- clean amorphous HfO2 surface, surface Hf atom (bonded to 5 O, and to O of the adsorbate; 1.7 Å below the adsorbate-free surface's top heavy atom) beside intact adsorbed MeOH, coverage 0.84 per nm²: r2SCAN+rVV10 (remark: one small patch, and a learned potential made the glass; at best metastable, as a reacted form is lower) minimum bond distance r_min(Hf–O) 2.01 Å, largest bonded Hf–O distance 2.22 Å, Hf–O bond length to the adsorbate 2.20 Å